DFT results

MgCu2Ga3 (P4/mmm) was studied in DFT (r2SCAN), where its magnetic moment equals 0.0 Bohr magnetons per atom.
Within r2SCANh, LiBO2 (lithium metaborate) (I-42d) is found to have a magnetic moment of 0.0 Bohr magnetons per atom.